Calculated properties

individual Al adatom at the Hf(0001) B-step with triangular microfacets / r2SCAN+rVV10 (remark: the slab's magnetism may be an artefact) / energy change on moving from the terrace to the foot of the step -0.813 eV
single titanium adatom at an A-type step, with its square microfacet, on Pt(111) / RPBE / energy change on moving from the terrace to the foot of the step -1.050 eV
a single Cr adatom at a B step (with a triangular microfacet) of Al(111) / RPBE (remark: the adatom is metastable, as it's lower once it enters or rearranges the surface) / energy change on moving from the terrace to the foot of the step -0.834 eV